Calculated properties

We ran PBE0-D3(BJ) on r2SCAN+rVV10 geometries on the reaction Si-O + HBr → Si-Br + H-O of one molecule with one Si-O bond in phosphorus-doped oxide (PSG) with 1 P per 8 Si (Si$_{32}$P$_{4}$O$_{74}$ cell) (breaking one 1.63 Å bond, chosen for its low saddle-point energy, between an attacked Si with 4 O ligands and a leaving O linking 2 Si at an angle of 126°) (remark: the glass is a bond-switching model; the attacked bond doesn't fully break) and found that its calculated supercell bandgap at the Γ point in the transition state is 6.21 eV and its calculated Γ–Γ gap of the periodic cell in the product configuration is 6.97 eV.
We ran PBEsol on HSE06 geometries on manganese in an interstitial position in silicon (charge +2, spin 5/2, about Td symmetry, nucleus: Si with 4 Si at 2.35 to 2.36 Å, 4.54 Å from the atom with the most spin, mean of 12 alike) (remark: the isotropic part lacks core polarization) and found that its Fermi-contact hyperfine coupling a for silicon-29 is -1.40 MHz and its ²⁹Si dipolar hyperfine coupling T (A∥ = a$_{iso}$ + 2T) is -0.23 MHz.
We ran r2SCAN ΔSCF on r2SCAN+rVV10 geometries on a surface O atom (bonded to Si, and to Ga of the adsorbate; 0.3 Å below the adsorbate-free surface's top heavy atom) beside the adsorbed product of the step Ga-O-H* + Hf(NMe2)4 → Ga-O-Hf(NMe2)3* + HNMe2 (earlier: GaMe3 binds at O-H and loses Me as CH4, then H2O replaces the grafted group's Me with OH, releasing CH4 (twice)) on α-cristobalite SiO$_{2}$(101) surface with 4.9 single silanol groups per nm² (surface coverage 0.61 nm⁻²) (remark: its lab check passed, but had no case like this; the product may have lower forms) and found that its oxygen 1s ionisation energy referred to the adsorbate-free surface's vacuum level after calibration against a single measured line is 536.88 eV, its O 1s chemical shift referenced to the substrate's own O 1s line is -1.10 eV, its initial-state O 1s chemical shift referenced to the substrate signal is -0.64 eV and its final-state (screening) contribution to the O 1s binding energy shift from the substrate line is -0.46 eV.
When the fcc Ir(111) / 12.1 B atoms per nm² / fcc Ir(111) junction (listed from the bottom up, close-packed rows parallel, the two leads twinned) is calculated with PBEsol + Landauer transport (remark: the same calculation in r2SCAN missed its lab check on sharp joins of pure metals; an idealized interface), the specific resistance (resistance × area) is 0.853 fΩ m², the average probability of electron reflection is 62.0 % and the Landauer–Büttiker conductance per unit area is 0.7271 ×10¹⁵ S/m².
When the reaction CH3C(C)CH2* → CH2C(C)CH2* + H* on Mo/N-terminated β-Mo2N(001) is calculated with rev-vdW-DF2, the C-H separation at the saddle point for the dissociating bond is 1.54 Å, the magnitude of the imaginary frequency at the transition state in the rigid-slab approximation is 965 cm-1, the Bader charge on the adsorbate in the transition state (net) is -1.33 e and the ZPE correction to the forward barrier is -0.14 eV.
When an O atom (neighbours Ga at 1.78 Å (which has 3 O), Zn at 1.96 Å (4 O), Zn at 2.02 Å (4 O); 3.41 Å from the defect) at an O vacancy (charge +2; the missing O was bonded to 1 In, 1 Ga and 2 Zn; nearest metals Zn at 2.4 Å, In at 2.5 Å, Zn at 2.7 Å, Zn at 2.9 Å and Ga at 3.0 Å) in amorphous oxide with a metal composition of In:Ga:Zn = 1:1:2 is calculated with r2SCAN ΔSCF (remark: not checked against measurements; a learned potential made the glass; includes a lasting rearrangement of the glass; without the cell's charged background, about 0.2 eV higher per unit of positive charge), the O 1s core-level binding energy shift relative to the O average in the defect-free film is 0.55 eV.
When the reaction O-H* + Hf(NEtMe)4 → O-Hf(NEtMe)3* + HNEtMe (Hf(NEtMe)4 = tetrakis(ethylmethylamido)hafnium) on wurtzite CoO(0001) with 5.7 bridging OH per nm² (a model of cobalt's native oxide) (1.40 nm² cell) is calculated with optB88-vdW//r2SCAN+rVV10 (remark: r2SCAN+rVV10 missed its lab check on barriers; includes a rearrangement of the surface; this method nearly closes the oxide's gap), the surface reaction barrier starting from the adsorbed state is 0.18 eV.
When a single Ru adatom at a B step (with a triangular microfacet), with Ag in every third site of its edge, of Ru(0001) is calculated with transition-state theory on PBEsol (remark: the same calculation in r2SCAN+rVV10 missed its lab check on barriers; the adatom is metastable, as it's lower once it enters or rearranges the surface; functionals disagree on its spin; the added element's arrangement is assumed), the hop frequency per pathway on the terrace at 25 °C is 0.016 s⁻¹, the hop frequency per pathway on the terrace at 100 °C is 12 s⁻¹, the hop frequency per pathway on the terrace at 250 °C is 23000 s⁻¹ and the hop frequency per pathway on the terrace at 400 °C is 1.5e+06 s⁻¹.
We ran a mean-field microkinetic model on r2SCAN+rVV10//rev-vdW-DF2 (worse than guessing on published processes) on two-step (AB) thermal ALD of Mo on single-crystal Mo(321), A = MoO$_{2}$I$_{2}$, B = O$_{2}$ (doses: 10 Pa for 2 s then 100 Pa for 10 s, with 5 s purges) (remark: this model missed its lab check; every site acts as a step edge in the model; saturation is unsure, as dense layers rebuild the surface; no growth of Mo, with solid MoO2 favoured; that may be false, as this functional puts deposition too far uphill; the precursor alone deposits more if its residues can form a compound) and found that its net number of Mo atoms deposited per unit area per cycle at 300 °C is 0.00 atoms/nm².
When N$_{2}$* → 2 N* on the Si-terminated (112) surface of tetragonal MoSi$_{2}$ with 9.7 preadsorbed N atoms per nm² (surface cell area 1.24 nm²) is calculated with harmonic transition-state theory on optB88-vdW//rev-vdW-DF2 (remark: the same calculation in rev-vdW-DF2 missed its lab check on clean surfaces' barriers; the surface itself rearranges; the layer has a lower arrangement that the search missed; may include a further rebuilding of the surface), the log10(k$_{f}$/s⁻¹) at 200 °C is 0.4, the log10(k$_{f}$/s⁻¹) at 300 °C is 1.9 and the log10(k$_{f}$/s⁻¹) at 400 °C is 2.9.
When the reaction B2H6 → H* + B2H5* (dissociative adsorption) on pristine Cu(111) surface (0.88 nm² surface cell) is calculated with RPBE//r2SCAN+rVV10 (remark: not checked against measurements), the ΔE$_{ads}$ before reaction (negative if bound) is 0.50 eV, the E(product) − E(separated reactants) is 0.48 eV and the reaction energy ΔE, separated reactants → product, at the most favorable site found is 0.44 eV.
We ran LAK + defect scattering theory on an antimony substitutional on aluminum in ruthenium aluminide (Pm$\bar{3}$m) (remark: not checked against measurements) and found that its Δρ$_{0}$/c in the dilute limit is 0.451 μΩ cm per at.%.
When gaseous Co(SiCl3)(CO)4 (name: tetracarbonyl(trichlorosilyl)cobalt) is calculated with B2GP-PLYP-D3(BJ)//ωB97X-D3(BJ) (remark: not checked against measurements; the double hybrid and the other functionals disagree), the vertical ionization potential is 10.43 eV.
When Pca2_1 ZrO$_{2}$:V with 12.5% V and 3.12% charge-compensating vacancies, both on the cation sublattice (zero external stress, one special quasi-random Zr$_{27}$V$_{4}$O$_{64}$ cell, domain-wall-free switching with interchange of the spacer and polar layers) is calculated with r2SCAN+rVV10 (remark: not checked against measurements), the ferroelectric switching barrier is 47.9 meV per formula unit, the E$_{reversed}$ − E$_{initial}$ (dopants fixed in place) is 26.1 meV per formula unit and the ferroelectric polarization P$_{s}$ along c, half of the total reversal 2P_s is 42.4 μC/cm2.
When the reaction MoCl5 → MoCl4* + Cl* at a full inhibitor layer of butylphosphonic acid (bound by BuPO3H2 + OH* → PC4H10O3* + H2O; 3.4 per nm²), less one molecule per cell, on OH-terminated amorphous TiO$_{2}$ (4.1 OH nm⁻²) (1.46 nm² supercell) is calculated with optB88-vdW//r2SCAN+rVV10 (remark: not checked against measurements; from a constrained structure, not a true saddle; one patch of a glass that a learned potential made; the reference layer relaxed to a lower form), the TS energy relative to separated reactants is 0.03 eV, the surface reaction barrier starting from the adsorbed state is 1.32 eV and the transition-state energy difference between the inhibited and uninhibited surfaces (inhibited − uninhibited, each at its best site) is 1.32 eV.
When the initial uptake of pentakis(dimethylamido)tantalum after the inhibitor aniline (100 Pa; a layer with a one-molecule gap in each cell wherever it stays) on W(110) (bare) versus SiOCH, represented by methylated amorphous SiO$_{2}$ with 2.8 Si–CH$_{3}$ and 1.4 OH per nm² (under 10 Pa of precursor) is calculated with transition-state theory on rev-vdW-DF2//r2SCAN+rVV10 (no better than guessing on published processes) (remark: this method missed its lab check on sticking probabilities; first steps on ideal surfaces, not a film's selectivity; one patch of a glass that a learned potential made; the limits are for a further step that takes 1 s or no time; the slab may have a lower form; this approach missed its lab check on selectivity; uptake on SiOCH is rough; uptake on W(110) is rough), the lower limit of log10 r$_{uptake}$(W(110)) − log10 r$_{uptake}$(SiOCH) at 150 °C is -9.4, the lower limit of log10 r$_{uptake}$(W(110)) − log10 r$_{uptake}$(SiOCH) at 250 °C is -11.8, the lower limit of log10 r$_{uptake}$(W(110)) − log10 r$_{uptake}$(SiOCH) at 350 °C is -13.3, the upper bound of log_10(r_W(110)/r_SiOCH), r = uptake rate, at 150 °C is -8.1, the upper bound of log_10(r_W(110)/r_SiOCH), r = uptake rate, at 250 °C is -8.5 and the upper bound of log_10(r_W(110)/r_SiOCH), r = uptake rate, at 350 °C is -8.6.
We ran r2SCAN+rVV10 on the reaction Si-O + HF → Si-F + H-O of one molecule with one Si-O bond in OSG network (SiCOH) of composition Si$_{30}$C$_{10}$O$_{55}$H$_{30}$ with a third as many CH3 groups as silicon atoms (for the bond with the lowest-energy transition state found) (remark: barely checked against measurements; the glass is a bond-switching model; probably about 0.2 eV too low, to judge by coupled cluster on molecules) and found that its ΔE‡ relative to the molecule's lowest minimum beside the bond is 0.93 eV.
When Al on Si's site next to a vacancy of N in β-Si3N4 (P63/m) (charge -1, spin 1/2, on the N site with 3 Si at a mean 1.73 Å, about Cs symmetry, nucleus: N with 3 Si at 1.74 to 1.78 Å, 1.78 Å from the atom with the most spin) is calculated with DFT-HSE06, the principal component of A(¹⁴N) with the smallest absolute value is 8.94 MHz, the ¹⁴N principal hyperfine coupling constant (middle by magnitude) is 9.08 MHz, the ¹⁴N HFC tensor principal value of greatest magnitude is 11.5 MHz and the part of the ¹⁴N hyperfine constant a$_{iso}$ due to core-electron spin polarization is -0.50 MHz.
We ran r2SCAN+rVV10 on S on Se's site in GeAsSe (Pnna) (remark: this charge state isn't settled) and found that its Bader charge on S for defect charge state q = -2 is -0.79 e.
When a surface C atom (bonded to 4 C; 1.7 Å below the surface's top heavy atom; one of 8 alike) of bare diamond(100), with symmetric dimers (2×1) is calculated with r2SCAN ΔSCF on r2SCAN+rVV10 geometries, the C 1s ionization potential (IP, relative to vacuum, aligned to one experimental line) is 290.50 eV.
When an O atom (neighbours Zn at 1.85 Å (which has 4 O), In at 2.05 Å (4 O), In at 2.14 Å (6 O); 3.28 Å from the defect) at an O vacancy holding one H (charge +1; as H on metal; the missing O was bonded to 2 In and 1 Ga; nearest metals In at 2.0 Å, In at 2.4 Å, Ga at 2.4 Å, Ga at 3.2 Å and Zn at 3.5 Å) in amorphous oxide with a metal composition of In:Ga:Zn = 3:1:2 is calculated with DFT-r2SCAN (remark: such values missed their lab check; a learned potential made the glass), the ¹⁷O quadrupolar coupling constant C_Q is 5.06 MHz and the quadrupolar asymmetry parameter η$_{Q}$ is 0.64.
When a Ga atom (bonded to 4 O at 1.80 to 1.90 Å) in amorphous In-Ga-Zn oxide (In:Ga:Zn = 2:1:2) (defect-free, quenched sample 3) is calculated with DFT-r2SCAN (remark: such values missed their lab check; a learned potential made the glass), the ⁷¹Ga quadrupole coupling constant (C_Q) is 19.6 MHz and the quadrupolar asymmetry parameter η$_{Q}$ is 0.45.
We ran transition-state theory on rev-vdW-DF2//r2SCAN+rVV10 on the reaction B(C2H5)3(g) + H* → B(C2H5)2* + C2H6(g) (exchange with a surface group; the molecule's C atom bonds to the surface group's H atom, and the rest of the molecule stays on the surface) at a surface N adatom on GaN (0001) growth surface, 2×2, with N adatoms and H surface coverage (1.05 nm² surface cell) (remark: not checked against measurements; a higher saddle may lie on the way) and found that its log₁₀ of the first-order rate constant for crossing the barrier from an intermediate, in s⁻¹, at 700 °C is 6.2, its log₁₀ of the first-order rate constant for crossing the barrier from an intermediate, in s⁻¹, at 900 °C is 7.4 and its log₁₀ of the first-order rate constant for crossing the barrier from an intermediate, in s⁻¹, at 1100 °C is 8.2.
We ran r2SCAN + T-matrix and Boltzmann transport on a selenium substitutional on carbon in 4H-silicon carbide (P6$_{3}$mc) (4H polytype, C(h) site, q = +2, no phonon-carrier scattering, defect concentration 1×10²⁰ cm⁻³, directionally averaged) (remark: this method missed its lab check on dopants that give free carriers; the defect's scattering is probably a little low) and found that its lattice thermal conductivity at 300 K with a boundary scattering length of 20 nm is 24.3 W/m·K, its lattice thermal conductivity at 300 K with a boundary scattering length of 100 nm is 49.9 W/m·K and its lattice thermal conductivity at 300 K with a boundary scattering length of 1000 nm is 85.4 W/m·K.